Simulation summary

- MgCd4O5 (space group Cm), at 2.5 GPa: PBEsol a 11.54 Å, unit-cell parameter b 3.450 Å, c 8.544 Å, volumetric mass density 6.207 g cm⁻³, average nearest-neighbor distance ⟨dNN⟩ 2.084 Å, shortest bond length from Mg to its first coordination sphere 1.955 Å
- ThNi2Ge2 (space group I4/mmm), -0.75% equibiaxial strain in (001): AM05 D(E) averaged from about 0.2 eV below to about 0.2 eV above EF 0.577 states/eV per atom, total energy per atom referenced to zero strain 1.311 meV/atom, mean in-plane normal stress in the tension-positive convention -1.679 GPa
- LiC (space group Immm): PBEsol0 calculated VBM–CBM gap 5.3 eV
- BaInP (space group I41md), pressurized to 4.5 GPa: PET-OMAD-S (machine-learned potential) mean atomic volume 26 A^3/atom
- Ba8NBi4F (space group C2/m): AM05 mean atomic volume 38 A^3/atom
- Zr4PtZn (space group C2/m), -1% equibiaxial strain in (001): PW91 D(E) averaged from about 0.2 eV below to about 0.2 eV above EF 0.690 states/eV per atom, total energy per atom referenced to zero strain 2.588 meV/atom, mean in-plane normal stress in the tension-positive convention -2.115 GPa
- half-Heusler MgCuSb (space group F-43m), -0.75% biaxial strain in the (001) plane: AM05 (remark: without LO-TO splitting) top zone-centre optical mode 226 cm^-1
- Sr2TiBiO6 (space group P4/mmm): MACE-MPA-0 (machine-learned potential) E_form -2.5 eV/atom
- Cr4OTe3Cl4 (space group Pmm2): rev-vdW-DF2 magnetization M 1.1 μB per atom
- Cd4Zn2SSe5 (space group P3m1), -0.5% equibiaxial strain in (0001): PBEsol mean atomic volume 26 A^3/atom
- CoPt2Cu (space group Pmmm): MACE-MPA-0 (machine-learned potential) lowest zone-centre optic mode frequency (negative when imaginary) 81.86 cm^-1
- GaAlPAs (space group R3m), -0.5% biaxial strain in the (11-20) plane: PBEsol (remark: doubtful) ε(0) 12
- Ge2Sb2Te5 (space group Cm), uniaxial ε_[001] = +3%, ε⊥ = 0: PBE total energy per atom referenced to zero strain 4.400 meV/atom, σ_uniaxial (tensile > 0) 1.337 GPa
- InCo3BiS2 (space group R-3m), -3% equibiaxial strain in (0001): PBE D(E) averaged from about 0.2 eV below to about 0.2 eV above EF 0.388 states/eV per atom, electron spin polarization in an energy window around EF 50.67 %, maximum local spin moment 0.321 Bohr magnetons
- HfTi3Se5O3 (space group Pmm2), at 3 GPa: PBEsol mean atomic volume 18 A^3/atom
- MoS2, 2D slab: PET-MAD-S 1.6+D3(BJ) (machine-learned potential) (remark: without LO-TO splitting) top zone-centre optical mode 438 cm^-1